{"formula": "Ga8Al7Ge2SiAs14", "sg": "Fmm2", "xc": "r2SCAN", "formation energy [eV per atom]": -0.44}
{"formula": "orthorhombic perovskite scandium aluminate", "xc": "r2SCAN", "hole self-trapping energy [eV]": 0.44, "depth of the self-trapped hole's level [eV]": 1.77}
{"formula": "NiSbF5", "sg": "C2/c", "xc": "r2SCAN+U", "largest atomic moment [μB]": 1.74, "magnetisation [T]": 0.00, "lead of parallel spins over the best other order [meV per magnetic atom]": -15}
{"formula": "Cd2Al4Cr3Te12", "sg": "C2/m", "xc": "r2SCAN+rVV10", "remark": "the magnetic order is undecided", "largest atomic moment [μB]": 3.42, "magnetisation [T]": 0.18, "size of the spin polarisation at Fermi level [%]": 100, "lead of parallel spins over the best other order [meV per magnetic atom]": 2}
{"formula": "Nb3Cu2Tl2", "sg": "P4/nmm", "xc": "r2SCAN", "volume [Å³ per atom]": 19.3}
{"formula": "CaAuH", "sg": "Cmcm", "case": "(111) surface", "xc": "r2SCAN", "work function [eV]": 3.45}
{"formula": "Zr12Sn3TcO32", "sg": "Fmm2", "xc": "r2SCAN", "remark": "the magnetic order is undecided", "largest atomic moment [μB]": 1.71, "magnetisation [T]": 0.06, "lead of parallel spins over the best other order [meV per magnetic atom]": 0.0}
{"formula": "CaHf2N3", "sg": "C2/m", "xc": "r2SCAN+rVV10", "calculated band gap [eV]": 0.00}
{"formula": "V9Te8", "sg": "P1", "xc": "r2SCAN+rVV10", "net magnetic moment [μB per atom]": 0.00}
{"formula": "sodium tetratitanate (Na2Ti4O9)", "sg": "P21/m", "xc": "HSE06", "calculated band gap [eV]": 4.88}
{"formula": "Ca6Zr7Ti(BO3)14", "sg": "R-3", "xc": "r2SCAN", "remark": "the magnetic order is undecided", "net magnetic moment [μB per atom]": 0.03}
{"formula": "KCuBeTiSe3S", "sg": "Ama2", "xc": "r2SCAN", "density [g/cm³]": 3.67, "energy above competing phases [meV/atom]": 73, "cohesive energy [eV/atom]": 4.07}
{"formula": "HfTi2C2Bi2", "sg": "R-3m", "xc": "r2SCAN", "shear modulus [GPa]": 28, "Young's modulus [GPa]": 74}
{"formula": "Li4BaAs2", "sg": "R-3m", "xc": "HSE06+D3", "formation energy [eV per atom]": -1.04}
{"formula": "BiIn3S6", "sg": "P21/m", "xc": "r2SCAN+rVV10", "calculated band gap [eV]": 1.87}
{"formula": "Sr2Si3O8", "sg": "P-1", "xc": "r2SCAN", "hole self-trapping energy [eV]": 1.13, "depth of the self-trapped hole's level [eV]": 2.84, "depth of the level of a hole self-trapped on O [eV]": 2.84}